crystal & space group & functional & result \\
\hline
SrGeIrO6 & P-31c & r2SCAN & average spin moment per Ir atom including induced moments 2.79 μ_B \\
PdRh2Se4 & C2/m & r2SCAN & ⟨V_Bader⟩(Pd) 16.4 Å³; ⟨V_Bader⟩(Rh) 15.4 Å³; ⟨V_Bader⟩(Se) 21.9 Å³ \\